{"formula": "tetragonal La-Cu-Au compound LaCuAu2", "sg": "I4/mmm", "xc": "r2SCAN+SOC", "density of states within about 0.2 eV of the Fermi energy [states/eV per atom]": 0.403, "average v_F [10⁵ m/s]": 6.145}
{"formula": "cubic Hf-Ta-Nb-Ir compound HfTaNbIr", "sg": "F-43m", "xc": "HSEsol+SOC", "computed band gap E_g [eV]": 0.0}
{"formula": "tetragonal SiPtO4", "sg": "I4_1md", "xc": "r2SCAN-L", "m_h* (harmonic average over directions) [mₑ]": 1.712}
{"formula": "rhombohedral MgSe (magnesium selenide)", "sg": "R3m", "case": "+1% uniaxial strain parallel to [1-100]", "xc": "PBEsol", "static dielectric constant ε_0": 7}
{"formula": "cubic V-Cu compound VCu3", "sg": "Pm-3m", "xc": "PBEsol", "computed band gap E_g [eV]": 0.0}
{"formula": "RbH", "sg": "P63/mmc", "case": "on the lattice of CsH", "xc": "PBEsol", "lowest optical-branch frequency at the BZ center (negative for an imaginary mode) [cm^-1]": 42.51, "⟨ε_∞⟩": 2.852, "direction-averaged n(0)": 1.689, "birefringence (n_e − n_o)": 0.018}
{"formula": "tetragonal LuNbO4 (lutetium niobium oxide)", "sg": "P4/nbm", "xc": "r2SCAN+D3(BJ)-ATM", "static dielectric constant ε_0": 22, "expt.": "LuNbO4 (C2/c): static permittivity 17.4 (ceramic, microwave frequency (GHz))"}
{"formula": "hexagonal Re3SnGe2 (rhenium tin germanide)", "sg": "P6/mmm", "xc": "optB86b-vdW", "remark": "doubtful", "density of states within about 0.2 eV of the Fermi energy [states/eV per atom]": 0.887}